Simulation summary

crystal	system	theory	remark	piezoelectrically stiffened longitudinal sound velocity along the c axis [km s⁻¹]
wurtzite ZnO:Ge with 2.08% cation-site substitution and 2.08% of cation sites vacant for charge compensation	zero stress, one Zn46GeO48 special quasirandom structure (SQS)	PBEsol	not checked against measurements	6.19